Simulation summary

formula, space group, system, method, remark, result
β-Ga2O3, -, chlorine-sulfur pair (ClO–SO), DFT-HSE06, Cl_O–S_O(+5) may not be converged; shallow levels aren't counted, highest stable charge 5 e
chromium iron germanide CrFe6Ge, #123, "(101) face, a half layer of Fe termination above 2 Fe and 2 Fe", DFT-r2SCAN, -, work function 3.97 eV
vanadium chromium boride VCrB3, #63, "(001) face, VCrB3 termination above VCrB3", DFT-r2SCAN, -, tensile surface stress averaged over directions 3.5 N/m
CdZn7Se8, F-43m, "F on Se's site, site 16e at 0.87 0.87 0.87, in the growth that favours it most", r2SCAN with HSE06 band edges, -, formation energy with Fermi level at valence band top (charge +1) -0.28 eV; formation energy with Fermi level at valence band top (charge 0) 1.72 eV; formation energy with Fermi level at valence band top (charge -1) 3.27 eV
Zn2TeSe, P3m1, "Te on Zn's site, site 1b at 1/3 2/3 0.47, in the growth that favours it most", r2SCAN+rVV10 with HSE06 band edges, -, formation energy with Fermi level at valence band top (charge +2) 1.63 eV; formation energy with Fermi level at valence band top (charge +1) 1.79 eV; formation energy with Fermi level at valence band top (charge 0) 2.37 eV; formation energy with Fermi level at valence band top (charge -1) 3.37 eV; formation energy with Fermi level at valence band top (charge -2) 4.51 eV
wurtzite-kesterite Ag2ZnSiS4, -, "phosphorus-on-silicon substitution (PSi), at the chemical potential limit most favorable to the defect", r2SCAN with HSE06 band edges, further charges may be stable, formation energy with Fermi level in mid gap 0.87 eV
low quartz (SiO2), -, oxygen–silicon divacancy (VO–VSi), DFT-HSE06, v_O–v_Si(-2) may not be converged; v_O–v_Si(-4) may not be converged, transition level above valence band (-2/-4) 7.76 eV; transition level below conduction band (-2/-4) 0.02 eV
rubidium selenide Rb2Se2, #189, "chlorine-on-selenium substitution (ClSe), 4h site at (1/3, 2/3, 0.2)", r2SCAN+rVV10 with HSE06 band edges, -, zero phonon line (electron capture at charge 0) 0.83 eV; relaxation energy (electron capture at charge 0) 0.56 eV; mean phonon energy (electron capture at charge 0) 17 meV; lower bound on the Huang Rhys factor (electron capture at charge 0) 33.9; classical barrier to nonradiative capture (electron capture at charge 0) 0.03 eV